Calculated properties

crystal, space group, method, remark, result
Ag3SbO4, P4122, HSE06+SOC, -, σ/τ at zero doping and T = 600 K 0.00030 ×10¹⁸ per Ω m s; σ/τ at zero doping and T = 900 K 0.016 ×10¹⁸ per Ω m s
In2AlAsSe3, Cm, HSE06+SOC, -, σ/τ at zero doping and T = 900 K 0.0016 ×10¹⁸ per Ω m s
calcium zinc phosphide Ca2Zn2P3, C2/m, r²SCAN+SOC, "The undoped crystal's own electrons and holes change the coefficient by 10 μV/K or more up to 10¹⁸ per cm³ at 600 K and up to 10¹⁹ at 900 K, and the second set's often at heavier doping and lower temperature too. Those values hang on the gap, and on giving electrons and holes the same relaxation time. r2SCAN usually makes a gap too narrow. HSE06 gives these bands a gap of 0.98 eV", "intrinsic electrical conductivity in the most conductive direction divided by the relaxation time at 300 K 8.4e-05 ×10¹⁸ per Ω m s; intrinsic electrical conductivity in the most conductive direction divided by the relaxation time at 600 K 0.064 ×10¹⁸ per Ω m s; intrinsic electrical conductivity in the most conductive direction divided by the relaxation time at 900 K 0.69 ×10¹⁸ per Ω m s; σ2/τ (undoped, 300 K) 2.4e-05 ×10¹⁸ per Ω m s; σ2/τ (undoped, 600 K) 0.019 ×10¹⁸ per Ω m s; σ2/τ (undoped, 900 K) 0.20 ×10¹⁸ per Ω m s"
SmBi2O4Cl, P4/mmm, r²SCAN+SOC, -, "intrinsic σ/τ along the a axis at 900 K 0.00043 ×10¹⁸ per Ω m s; σc/τ (undoped, 900 K) 0.00022 ×10¹⁸ per Ω m s"
scandium rhodium gallium boride Sc2Rh5GaB2, P4/mbm, r²SCAN+SOC, "The undoped crystal's own electrons and holes change the coefficient by 10 μV/K or more up to 10²¹ per cm³ at 300 K, up to 10²¹ at 600 K and up to 10²¹ at 900 K, and the second set's often at heavier doping and lower temperature too. Those values hang on the overlap, and on giving electrons and holes the same relaxation time. r2SCAN can close a real gap. HSE06 gives these bands no gap", "intrinsic σ/τ along the a axis at 300 K 84 ×10¹⁸ per Ω m s; intrinsic σ/τ along the a axis at 600 K 78 ×10¹⁸ per Ω m s; intrinsic σ/τ along the a axis at 900 K 74 ×10¹⁸ per Ω m s; σc/τ (undoped, 300 K) 230 ×10¹⁸ per Ω m s; σc/τ (undoped, 600 K) 220 ×10¹⁸ per Ω m s; σc/τ (undoped, 900 K) 220 ×10¹⁸ per Ω m s"
barium strontium arsenide BaSrAs6, Cm, r²SCAN+SOC, "The undoped crystal's own electrons and holes change the coefficient by 10 μV/K or more up to 10²⁰ per cm³ at 300 K, up to 10²⁰ at 600 K and up to 10²⁰ at 900 K, and the second set's often at heavier doping and lower temperature too. Those values, of which some even have their sign reversed, hang on the overlap, and on giving electrons and holes the same relaxation time. r2SCAN can close a real gap. HSE06 gives these bands a gap of 0.03 eV", lowest principal conductivity over scattering time at 300 K without doping 4.9 ×10¹⁸ per Ω m s; lowest principal conductivity over scattering time at 600 K without doping 6.4 ×10¹⁸ per Ω m s; lowest principal conductivity over scattering time at 900 K without doping 8.4 ×10¹⁸ per Ω m s
MgSiAsP, I212121, HSE06+SOC, -, σ/τ at zero doping and T = 900 K 3.9e-05 ×10¹⁸ per Ω m s
bismuth tin selenide Bi2Sn4Se7, C2/m, r²SCAN+SOC, "The undoped crystal's own electrons and holes change the coefficient by 10 μV/K or more up to 10²⁰ per cm³ at 300 K, up to 10²⁰ at 600 K and up to 10²¹ at 900 K, and the second set's often at heavier doping and lower temperature too. Those values, of which some even have their sign reversed, hang on the overlap, and on giving electrons and holes the same relaxation time. r2SCAN can close a real gap. HSE06 gives these bands no gap", lowest principal conductivity over scattering time at 300 K without doping 4.5 ×10¹⁸ per Ω m s; lowest principal conductivity over scattering time at 600 K without doping 8.0 ×10¹⁸ per Ω m s; lowest principal conductivity over scattering time at 900 K without doping 11 ×10¹⁸ per Ω m s